Computed values

Crystal	System	Method	Remark	Result
O vacancy in the interfacial region of orthorhombic Hf₀.₅Zr₀.₅O₂(100) on amorphous Al₂O₃	within a-Al₂O₃, 3.4 Å beyond interface 1, first shell of 3 Al	HSE06	one site in one model; the defect moves or rebonds away from this site; a lower structure may be missing; this method missed its lab check	trap energy above the o-Hf₀.₅Zr₀.₅O₂ valence band maximum, +2/0 transition 4.66 eV; depth of the (+2/0) trap level below the conduction band edge of orthorhombic Hf₀.₅Zr₀.₅O₂ 0.91 eV; thermodynamic charge-state transition energy (+2/0) measured from the valence band top of amorphous Al₂O₃ 4.20 eV; trap depth below the conduction band of amorphous Al₂O₃, +2/0 transition 1.24 eV
oxygen vacancy with added NH near the interface of orthorhombic Hf₀.₅Zr₀.₅O₂(100) on amorphous SiO₂	in orthorhombic Hf₀.₅Zr₀.₅O₂, 0.3 Å from interface 1	HISS	one site in one model; a metastable level in HSE06; the passivant doesn't stay bonded at the defect; the defect moves or rebonds away from this site; includes a wider rearrangement of the stack; its depth differs with its charge; the same calculation in HSE06 missed its lab check	trap energy above the o-Hf₀.₅Zr₀.₅O₂ valence band maximum, +4/+3 transition 2.53 eV